Calculated properties

crystal & symmetry & case & functional & remark & result \\
\hline
Ni(iPr-dad)2 adsorbed on Ni(111) & - & iPr-dad: 1,4-diisopropyl-1,4-diazabutadiene & detailed balance with unit sticking on rev-vdW-DF2 & this method missed its lab check on binding energies & log10 of the desorption rate constant in s⁻¹ (200 °C) -9.9; log10 of the desorption rate constant in s⁻¹ (300 °C) -4.3; log10 of the desorption rate constant in s⁻¹ (400 °C) -0.5 \\
the gas-phase abstraction Sn(N(CH3)2)4 + OH → Sn(CH3NCH2)(N(CH3)2)3 + H2O & - & - & collision theory for hard spheres 5 Å across & not checked against measurements; no saddle was found, and the real rate may be far lower & log10 of an upper bound on the rate constant in cm³ molecule⁻¹ s⁻¹ (100 °C, high-pressure limit) -9.3; log10 of an upper bound on the rate constant in cm³ molecule⁻¹ s⁻¹ (200 °C, high-pressure limit) -9.2; log10 of an upper bound on the rate constant in cm³ molecule⁻¹ s⁻¹ (300 °C, high-pressure limit) -9.2; log10 of an upper bound on the rate constant in cm³ molecule⁻¹ s⁻¹ (400 °C, high-pressure limit) -9.1 \\
monoclinic ZrO2 & P21/c & Ru on Zr's site, charge +1, spin 3/2, about C1 symmetry, nucleus: Zr with 7 O at 2.04 to 2.25 Å, 3.2 Å from the atom with the most spin & r²SCAN on HSE06 geometries & - & net spin on the atom (in its Voronoi cell) 0.003 electrons \\
AlN:Hf with compensating cation vacancies, layered hexagonal with the layers fixed flat, cation-site fractions 6.25% Hf and 2.08% vacant & - & clamped to the wurtzite phase's (0001) plane at -3% biaxial strain, one quasi-random Al44Hf3N48 cell & DFT-LDA & not checked against measurements & lattice constant a 3.029 Å; lattice constant c 4.627 Å \\
O vacancy near the interface of HfO2/SiO2 on Si(001) (model 2) & - & 1.6 Å into the amorphous SiO2 from interface 3, the second interface of SiO2 with HfO2, at a site bonded to 1 Hf + 2 Si & HSE06 hybrid DFT & one site in one model; one charge is only metastable; this method missed its lab check & transition level above valence band of Si (+1/0) -1.77 eV; transition level below conduction band of Si (+1/0) 2.89 eV; transition level above valence band of amorphous HfO2 (+1/0) 0.98 eV; transition level below conduction band of amorphous HfO2 (+1/0) 4.57 eV; transition level above valence band of amorphous SiO2 (+1/0) 1.85 eV; transition level below conduction band of amorphous SiO2 (+1/0) 5.62 eV \\
HfSe2 under HfSSe (S-Hf-Se from the bottom), AbC BaC-stacked bilayer & - & sites lettered from the bottom, anions in capitals, strained to a common lattice & rev-vdW-DF2 & not checked against measurements & valence band maximum relative to the vacuum above -5.642 eV; conduction band minimum relative to the vacuum above -5.259 eV \\
anatase titanium(IV) oxide & I41/amd & Cr_Ti, charge -1, spin 3/2, about D2d symmetry, nucleus: Ti with 6 O at 1.90 to 2.01 Å, 3.01 Å from the atom with the most spin, mean of 4 alike & r²SCAN on HSE06 geometries & not checked against measurements & quadrupole coupling eQVzz/h of ⁴⁷Ti -6.55 MHz \\
amorphous phase of InGaZnO4 (3 K/ps quench) & - & O atom (bonded to 2 In and 2 Zn; 3.27 Å from the defect) at an O vacancy holding one H (charge +1; as H on metal; the missing O was bonded to 1 In, 1 Ga and 1 Zn; nearest metals Zn at 1.8 Å, In at 2.0 Å, Ga at 2.5 Å, Ga at 3.3 Å and In at 3.7 Å) & LAK on r²SCAN geometries & such values missed their lab check; a learned potential made the glass & quadrupole coupling C_Q of ¹⁷O 3.74 MHz \\
zirconium disilicide & Cmcm & isolated 3.96 nm thick (010) slab, 26 atomic layers, both faces Si-terminated and cut 2.14 Å above the next Zr layer, 300 K, current along [001] & PBEsol on rescaled r²SCAN geometries & not checked against measurements & ballistic conductance per width (Fermi level shifted by -0.2 eV) 19.4 G₀/nm; ballistic conductance per width (Fermi level shifted by -0.1 eV) 20.0 G₀/nm; ballistic conductance per width (Fermi level shifted by +0.1 eV) 19.7 G₀/nm; ballistic conductance per width (Fermi level shifted by +0.2 eV) 19.5 G₀/nm \\
amorphous In-Zn mixed oxide with a molar In-to-Zn ratio of 2:1 & - & O atom (bonded to 3 In and 1 Zn; 2.74 Å from the defect) at interstitial H (charge +1; as a hydroxyl; nearest metals Zn at 2.4 Å, In at 2.5 Å, In at 2.6 Å, In at 2.7 Å and Zn at 2.8 Å) & LAK on r²SCAN geometries & such values missed their lab check; a learned potential made the glass & quadrupole coupling C_Q of ¹⁷O 3.22 MHz \\
diffusion of the pair of substitutional B and a vacancy on Si sites along the (114)[1-10] symmetric tilt grain boundary in C11b WSi2 & - & - & r2SCAN meta-GGA & not checked against measurements & migration barrier (along [1-10]) 1.24 eV; migration barrier (along [22-1]) 2.60 eV; migration barrier in the easiest direction minus the bulk's 0.54 eV; migration barrier in the easiest direction minus the bulk's, plus the segregation energy -2.43 eV \\
Br-modified Al(111) (3.6 Br nm⁻² added to the bare surface) & - & recoil ejection of AlBr from the surface, kick along the outward normal to the group AlBr as a whole, which has 6 Al-Al bonds to the surface and whose Al lies 2.35 Å below the highest atom, 0.83 nm² cell at 0 K, one trajectory after a recoil of 2.862 eV & r²SCAN molecular dynamics & - & rise of the AlBr (at 23.44 fs) 0.53 Å; rise of the AlBr (at 46.82 fs) 1.03 Å; rise of the AlBr (at 74.09 fs) 1.54 Å; rise of the AlBr (at 105.25 fs) 2.01 Å; rise of the AlBr (at 152 fs) 2.50 Å; rise of the AlBr (at 222.13 fs) 3.02 Å \\
beta-gallium sesquioxide & C2/m & (Al_Ga–Ti_Ga) defect complex, charge 0, spin 1/2, on the Ga site with 6 O at a mean 2.00 Å and the Ga site with 6 O at a mean 2.00 Å, about C1 symmetry, nucleus: Ga with 4 O at 1.83 to 1.87 Å, 3.44 Å from the atom with the most spin & r²SCAN on HSE06 geometries & rough, as it's sensitive to the k-mesh; the isotropic part lacks core polarization; in a test radical the isotropic part was over 25% off the all-electron value & isotropic ⁶⁹Ga hyperfine coupling a 9.25 MHz; axial ⁶⁹Ga hyperfine coupling b (A∥ = a + 2b) 0.56 MHz \\
Si(100)-2×1 saturated with one OH and one H per dimer (OH groups aligned on one side of the row) & - & those unreacted Si-H bonds that were held in place (4 per cell) around the step O-H* + Hf(NEtMe)4 → O-Hf(NEtMe)3* + HNEtMe, 1.2 nm² cell & finite-field PBEsol & not checked against measurements; each bond is taken as a local mode & summed infrared intensity of their stretches (before the step, field normal to the surface) 57 km/mol \\
B diffusion along a Σ9 symmetric tilt grain boundary in bcc Mo with (114) boundary plane and [1-10] tilt axis & - & - & RPBE & the same calculation in r2SCAN missed its lab check & migration barrier of the interstitial B (along [1-10]) 1.82 eV; migration barrier of the interstitial B (along [22-1]) 3.30 eV \\
elemental ruthenium & P63/mmc & Sb_Ru & RPBE on r²SCAN geometries & not checked against measurements & solution energy (against bulk Sb) 0.79 eV \\
ferroelectric lithium metaniobate & - & Sc_Li & HSE06 hybrid DFT & - & zero phonon line (hole capture at charge +1) 4.52 eV; relaxation energy (hole capture at charge +1) 0.54 eV; mean phonon energy (hole capture at charge +1) 78 meV; lower bound on the Huang Rhys factor (hole capture at charge +1) 6.9; classical barrier to nonradiative capture (hole capture at charge +1) 7.38 eV; emission peak if radiative (hole capture at charge +1) 3.98 eV \\
polar orthorhombic (Pca21) HfO2 with Lu on 6.25% of the cation sites and compensating vacancies on 1.56% of the O sites & - & (111) film at -2% biaxial strain, one quasi-random Hf30Lu2O63 cell, uniform polarization reversal with the polar and spacer layers swapping roles & DFT-LDA & not checked against measurements & switching barrier 56.7 meV per formula unit; energy of the reversed state relative to the start, with the dopants left in place 17.3 meV per formula unit; spontaneous polarization (half the charge switched along c) 56.5 μC/cm² \\
Al8SbAs7 & F-43m & P_i, an ordered alloy & r2SCAN meta-GGA & - & distance from the P atom to its nearest neighbour, Al (charge +1) 2.24 Å; distance from the P atom to its nearest neighbour, As (charge 0) 2.26 Å; distance from the P atom to its nearest neighbour, Al (charge -1) 2.26 Å \\
indium monophosphide & F-43m & Li interstitial at the P-core Lomer dislocation, Burgers vector 1/2⟨110⟩, line along ⟨110⟩, glide plane (001), core structure: 5/7 ring, one defect per 16.7 Å of line & r2SCAN meta-GGA & the crystal between the cell's cores is strongly sheared & distance from Li to its nearest atom (in the bulk, charge +1) 2.54 Å; Löwdin charge of Li (in the bulk, charge +1) 0.75 e \\
reaction Co(tmeda)Cl2(g) + 2/3 BH3(g) → Co(s) + CH3N(CH3)CHCHN(CH3)CH3(g) + 2/3 BCl3(g) + 2 H2(g) & - & tmeda: tetramethylethylenediamine & r²SCAN+rVV10//rev-vdW-DF2 & this method missed its lab check, putting depositions too far uphill & electronic reaction energy 1.08 eV; reaction free energy with each gas at 1 bar (200 °C) -0.51 eV; reaction free energy with each gas at 1 bar (300 °C) -0.76 eV; reaction free energy with each gas at 1 bar (400 °C) -1.02 eV \\
titanium(III) nitride & Fm-3m & vacancy-mediated migration of antimony, on N's site, paired with a vacancy of N & r2SCAN meta-GGA & not checked against measurements & solute-vacancy binding energy (positive if they attract) 0.30 eV \\
α-cristobalite SiO2(101) with a single-silanol density of 4.9 nm⁻² & - & band of the O-H stretch of OH bonded to Si (one mode per cell) at the reacting site after the step Sn-O-H* + HfCl4 → Sn-O-HfCl3* + HCl (earlier: SnCl4 binds at O-H and loses Cl as HCl, then H2O replaces the grafted group's Cl with OH, releasing HCl (three times)), 1.6 nm² cell & rev-vdW-DF2 & not checked against measurements; the product may have lower forms & infrared intensity (per cell, field normal to the surface) 3.0 km/mol \\
the reaction Al(CH3)BrCl* → Al(CH3)Br* + Cl* on Al-terminated D023-ZrAl3(110) & - & - & r²SCAN+rVV10//rev-vdW-DF2 & this method puts whole depositions too far uphill & reaction energy (each species adsorbed separately) 0.00 eV \\
pristine NiSi(010) in the Pnma setting with b as the smallest lattice parameter & - & C atom (in C4H9S; bonded to 2 H and 2 C; one of 2 alike) of reacted BuSH (split into C4H9S (on Si) and H (on Si)), coverage 0.89 per nm² & r²SCAN ΔSCF on r²SCAN+rVV10 geometries & its lab check passed, but had no case like this; the thin slab distorts; the surface is metastable, as it has a lower form; other products may be lower; the hole is probably overscreened in this small cell & core-level C 1s binding energy (from the Fermi level, calibrated to one measured line) 284.99 eV \\
gaseous WF5Cl & - & name: chloropentafluorotungsten & binary-encounter-Bethe (BEB) theory on G0W0 levels//ωB97X-D3(BJ) & not checked against measurements & total electron-impact ionization cross section at 200 eV 11.2 Å²; total electron-impact ionization cross section at 500 eV 7.30 Å²; total electron-impact ionization cross section at 1000 eV 4.62 Å² \\
Zr2Al2O7 in non-crystalline form & - & reaction Al-O + H2 → Al-H + H-O of one molecule with one Al-O bond, at one 2.08 Å bond picked as typical, with the attacked Al bonded to 5 O, and the leaving O to 2 Al and 2 Zr at angles of 91°, 94° and 109° to the bond & r²SCAN+rVV10 & this method missed its lab check on reaction energies; a learned potential made the glass; other bonds change too; the search is unsure in glasses with a metal & free energy of reaction (each gas at 1 bar, 25 °C) 1.85 eV; free energy of reaction (each gas at 1 bar, 400 °C) 2.36 eV; free energy of reaction (each gas at 1 bar, 900 °C) 3.05 eV \\
polar o-phase (Pca21) Hf0.5Zr0.5O2 (001) film with 6 layers of metal ions and vacuum on both sides & - & polar axis c, Hf and Zr in alternate planes, with 1 × (O²⁻ added on the positive face and O²⁻ taken off on the negative face) per 26 Å² cell, faces named by its polarization as cut & r²SCAN on r²SCAN+rVV10 geometries & not checked against measurements; the film left that phase as it relaxed, and what it became depends on the search; rough, as the bare film leaves this phase & energy change from the bare film (per pair of charges put on the faces, negative if favorable) 0.000 eV \\
gaseous SiH2Ph & - & name: dihydrido(phenyl)silicon & G0W0@ωB97X-D3(BJ)//ωB97X-D3(BJ) & not checked against measurements & binding energy of occupied level 13 (counted from the highest, with levels of like energy grouped) 16.5 eV; binding energy of occupied level 14 (counted from the highest, with levels of like energy grouped) 16.7 eV; binding energy of occupied level 15 (counted from the highest, with levels of like energy grouped) 17.8 eV; binding energy of occupied level 16 (counted from the highest, with levels of like energy grouped) 19.7 eV; binding energy of occupied level 17 (counted from the highest, with levels of like energy grouped) 23.6 eV; binding energy of occupied level 18 (counted from the highest, with levels of like energy grouped) 26.4 eV \\
a shorted capacitor of polar (Pca21) ZrO2 (111) between Ru(0001) electrodes & - & 6 cation planes thick, hcp Ru strained to fit the film, abrupt single-domain model, polarization counted from cubic fluorite, polarized from bottom to top, with one O vacancy just under cation plane 3 from the bottom (by its place in the cubic fluorite), on a site that is threefold in the bulk, one per 46 Å², neutral cell & r²SCAN+rVV10 & not checked against measurements; includes a change in the film far from the defect & vacancy formation energy (relative to O2 at 0 K, uncorrected) 6.29 eV \\
yttrium- and fluorine-doped tetragonal Hf0.5Zr0.5O2 (space group P42/nmc) with Y on 12.5% of the cation sites and F on 6.25% of the anion sites & - & stress-free, one quasi-random Hf14Zr14Y4O60F4 cell & HSE06 on r²SCAN+rVV10 geometries & the same calculation in r2SCAN+rVV10 missed its lab check & energy relative to the polar Pca21 phase 36.3 meV per formula unit \\
the gas-phase protolysis SiH(N(CH3)2)3 + CH3OH → SiH(N(CH3)2)2(OCH3) + HN(CH3)2 & - & - & PW6B95-D3(BJ)//ωB97X-D3(BJ) & - & reaction enthalpy at 298 K -49.7 kJ/mol \\